Computed values

Within r2SCAN+rVV10, P42/mnm CoGa3(001) on P4/mmm Sr2Nb5O9(001) is found to have a work of separation of 1.46 J/m², a shortest distance across of 2.01 Å and a contact potential of 3.36 eV.
Nb(110) grown on TaTe4(100) was studied in r2SCAN+rVV10, where its work of separation equals 1.91 J/m², its shortest distance across equals 2.65 Å and its contact potential equals -0.134 eV.